Calculated properties

r2SCAN run on PrRhTe(110) surface [F-43m] finished: surface energy = 0.86 J/m^2
r2SCAN run on CsCl-type RhIn finished: E_f = -0.52 eV per atom
DD-r2SCANH with spin-orbit coupling run on K2Cu2ThS4 [C2/m] finished: lowest direct band-to-band transition energy minus band gap in DD-r2SCANH = 0.00 eV
r2SCAN run on Ge3Ir2Te3 [R-3] finished: crystal density = 8.96 g/cm3, energy above the convex hull of competing phases = -45 meV per atom, cohesive energy per atom = 4.48 eV per atom
r2SCAN run on Li2ZnZrO4 [I-4m2] finished: computed lowest direct bandgap = 3.95 eV
r2SCAN run on Tl2Sc6Sb3Te6(0001) surface [R-3] finished: surface energy = 0.14 J/m^2
HSE06 run on Bi6Ti4O17 [P1] finished: computed lowest direct bandgap = 3.80 eV, computed band gap in the presence of spin-orbit coupling = 3.35 eV
r2SCAN run on L12 GdAl3, elements: metals finished: minimum swap energy ΔE_swap over pairs of unlike atoms = 3.61 eV
HSE06 run on VWMnFe3Al2 [R3m] finished: computed E_gap = 0.78 eV
r2SCAN run on Na11Sb3S16(101) surface [P1] finished: surface energy = 0.26 J/m^2
r2SCAN run on NaSr3Mn4O12(11-20) surface [P-3m1] finished: VBM depth below vacuum = 5.85 eV
r2SCAN run on Ba7Pt5 [C2/m] finished: crystal density = 7.55 g/cm3, energy above the convex hull of competing phases = 35 meV per atom, cohesive energy per atom = 4.33 eV per atom, total DOS at the Fermi energy = 0.49 per eV per atom
r2SCAN run on Sr13Bi6O4 [P4/mmm] finished: E_f = -1.79 eV per atom
r2SCAN run on Nd2Ni12P7 [P-6] finished: B0 = 176 GPa
r2SCAN run on Sc2CoIn [Fm-3m] finished: cell volume per atom = 19.4 A^3/atom
the study of doping limits (r2SCAN, against HSE06's band edges) run on ZnGaPS [Pmn21] finished: p-type doping limit above the VBM = 0.19 eV, n-type Fermi-level pinning position below the conduction band edge = 0.73 eV, doping limit (lesser of n-type and p-type) = 0.19 eV